Computed values

Task: estimate the GGA-PBEsol result for ScNi2In [Fm-3m] (r2SCAN structure).
Answer: product ρλ of resistivity and mean free path (constant mean free path) 9.17 ×10⁻¹⁶ Ω m²

Task: estimate the LAK result for orthorhombic ZrOsSi (zirconium osmium silicide) [No. 62] (geometry optimized at the r²SCAN level, axis convention b < a < c) (remark: its Fermi surface is small, so slight doping could change this greatly; it has a gap, or nearly one, in some functional, so may be no metal).
Answer: product ρλ of resistivity and mean free path (constant mean free path, along a) 295 ×10⁻¹⁶ Ω m², product ρλ of resistivity and mean free path (constant mean free path, along b) 312 ×10⁻¹⁶ Ω m², product ρλ of resistivity and mean free path (constant mean free path, along c) 186 ×10⁻¹⁶ Ω m² and product ρλ of resistivity and mean free path (constant mean free path, from the conductivity's mean over directions) 251 ×10⁻¹⁶ Ω m²